Cu occupying a Sc site at the coincidence-site-lattice Σ3 (112)[1-10] symmetric tilt boundary in L1_2 Al3Sc (substituting for Sc 3.0 Å from the boundary plane, one solute atom per 1.64 nm²) was studied in DFT-r2SCAN (remark: not checked against measurements), where its segregation energy E_seg (zero: solute substituting in bulk Al3Sc, negative: bound) equals -0.34 eV.